Simulation summary

With PET-OMat-S (machine-learned potential), we obtain for the lithium manganese tin selenide Li2MnSnSe4 in I-4 (biaxially strained by +3% in the (110) plane) a strain energy per atom of 7.001 meV atom⁻¹ and an average in-plane normal stress (+ tensile, − compressive) of 1.473 GPa.
With GGA-PBEsol, we obtain for the rubidium cobalt hydride Rb3CoH6 in Fm-3m a mean atomic volume of 14.9 Å3/atom.
With r²SCAN+rVV10, we obtain for ordered SnSe0.5Te0.5 in Pmn21 a calculated density of 6.176 g/cc, an average nearest-neighbor distance ⟨dNN⟩ of 2.848 Å, an a of 4.269 Å, a lattice constant b of 11.83 Å, a c lattice constant of 4.726 Å and an avg. NN distance at the Sn site (3 neighbors) of 2.872 Å.
With r²SCAN, we obtain for NiCu4Al2 intermetallic in R-3m (+0.8% [11-20] uniaxial strain) a c lattice constant of 42.15 Å, a calculated density of 7.115 g/cc, an average nearest-neighbor distance ⟨dNN⟩ of 2.498 Å, a min. Al–1NN distance of 2.470 Å, a distance from Al to its farthest first-shell neighbor of 2.670 Å and a ⟨ε⊥⟩ of -0.291 %.
Calculations on C1 Cr2 O4 Ti2 Zr1 in Imm2 with MS-PBEl (remark: doubtful: it includes the strain energy of another functional's geometry) yield a formation energy from the elements of -1.60 eV/atom.
With DFT-LDA, we obtain for dihafnium sulfide in P63/mmc a formation energy from the elements of -1.27 eV/atom.
With HSE, we obtain for VFe in P4/nmm (remark: doubtful: it includes the strain energy of another functional's geometry) a formation energy from the elements of -0.12 eV/atom.
Calculations on MgSnCl6 in R-3 with GGA-PBEsol yield a static relative permittivity of 9.2.